Simulation summary

Q: What does r2SCAN give for HfMoN2 (P-3m1) (remark: doubtful)?
A: The density of states N(E) averaged over approximately E_F ± 0.2 eV is 0.247 states/eV per atom.

Task: estimate the PBE result for Fe3Co2Pt (P2/m) (+1.5% equibiaxial strain in (001)).
Answer: density of states N(E) averaged over approximately E_F ± 0.2 eV 0.747 states/eV per atom, spin polarisation in the vicinity of the Fermi level -55.65 %, largest atomic spin magnetic moment 2.773 μ_B, strain energy 5.365 meV/atom and average in-plane normal stress (+ tensile, − compressive) 4.763 GPa

Q: What does WC give for ordered Pd2Si0.5Ge0.5 (P-6m2)?
A: The density of states N(E) averaged over approximately E_F ± 0.2 eV is 0.472 states/eV per atom.

Q: What does optB86b-vdW give for Ta3Al5 (Pmmm) (+5.4% shear strain between [010] and [100])?
A: The density of states N(E) averaged over approximately E_F ± 0.2 eV is 0.492 states/eV per atom.

Q: What does LDA (VWN) give for tungsten tetraboride (WB4) (Immm) ((001) in-plane biaxial strain of +1.5%, no out-of-plane cell relaxation)?
A: The density of states N(E) averaged over approximately E_F ± 0.2 eV is 0.086 states/eV per atom.

Q: What does PBE give for Cr3FeSi4 (R3)?
A: The density of states N(E) averaged over approximately E_F ± 0.2 eV is 0.713 states/eV per atom, the spin polarisation in the vicinity of the Fermi level is -8.36 % and the largest atomic spin magnetic moment is 0.847 μ_B.

Task: estimate the PBEsol result for HfTiNb2N4 (P2/m) (-0.5% strain applied along the [001] axis).
Answer: density of states N(E) averaged over approximately E_F ± 0.2 eV 0.390 states/eV per atom, strain energy 0.306 meV/atom and tension-positive uniaxial stress -1.868 GPa

Task: estimate the optB88-vdW result for CuSnO2 (P4mm) (+1% biaxial strain in the (001) plane, other dimensions held).
Answer: density of states N(E) averaged over approximately E_F ± 0.2 eV 0.354 states/eV per atom and average electron speed at the Fermi level 3.733 10⁵ m/s

Q: What does WC give for VAl (P-6m2) (+4.5% biaxial strain in the (0001) plane)?
A: The density of states N(E) averaged over approximately E_F ± 0.2 eV is 0.773 states/eV per atom and the average electron speed at the Fermi level is 3.520 10⁵ m/s.

Task: estimate the r2SCAN result for Ta2IrCo5 (Amm2) (-3.6% equibiaxial strain in (010)).
Answer: density of states N(E) averaged over approximately E_F ± 0.2 eV 0.795 states/eV per atom

Q: What does PBE give for half-Heusler DyPtBi?
A: The density of states N(E) averaged over approximately E_F ± 0.2 eV is 2.427 states/eV per atom, the average electron speed at the Fermi level is 0.337 10⁵ m/s, the spin polarisation in the vicinity of the Fermi level is -97.66 % and the largest atomic spin magnetic moment is 5.052 μ_B.

Q: What does r2SCAN give for RuCo2Al (Fm-3m)?
A: The density of states N(E) averaged over approximately E_F ± 0.2 eV is 0.294 states/eV per atom, the average electron speed at the Fermi level is 6.829 10⁵ m/s, the spin polarisation in the vicinity of the Fermi level is 23.25 % and the largest atomic spin magnetic moment is 1.699 μ_B.